Calculated properties

O24RhSr8Zr7 (P-1, no. 2), (021) facet | r2SCAN | γ_surf 1.37 J m⁻²
MoRu3 (P-6m2), (10-10) surface | r2SCAN | γ_surf 2.81 J m⁻²
Br6MgNb (P-31c, no. 163), (0001) facet | r2SCAN+rVV10 | γ_surf 0.11 J m⁻²
AuLi3S2 (Ibam, no. 72), (121) facet | r2SCAN+rVV10 | γ_surf 0.57 J m⁻²
Ba2Br6Mg (P21/c, no. 14), (10-2) facet | r2SCAN+rVV10 | γ_surf 0.26 J m⁻²
Ni6TiZn5 (P2/m, no. 10), (12-2) facet, no spin | r2SCAN | γ_surf 1.96 J m⁻²
Al2Au6In (C2/c, no. 15), (10-1) facet | r2SCAN+rVV10 | γ_surf 1.06 J m⁻²
Mg40N32SnZn7 (Imm2, no. 44), (010) facet | r2SCAN | γ_surf 1.08 J m⁻²
Mo5Nb2Ti5 (C2/m, no. 12), (31-3) facet | r2SCAN | γ_surf 2.40 J m⁻²
InN2Y3 (P63/mmc, no. 194), (0001) facet | r2SCAN+rVV10 | γ_surf 1.64 J m⁻²
Mo2NbO6 (P42/mnm, no. 136), (110) facet | r2SCAN | γ_surf 1.07 J m⁻²
alpha-CK2O3, (11-23) facet | r2SCAN | γ_surf 0.36 J m⁻²
KMo3Se3 (P63/m, no. 176), (21-30) facet | r2SCAN | γ_surf 0.23 J m⁻²
Mg17CdZn18Se18S18 (P3m1), (11-20) surface | r2SCAN | γ_surf 0.51 J m⁻²
BF48Na8Ni8Tl7 (P1, no. 1), (011) facet | r2SCAN (remark: may be polar) | γ_surf 0.39 J m⁻²
Ni2TiSi (Fm-3m), (311) surface, no spin | r2SCAN | γ_surf 2.01 J m⁻²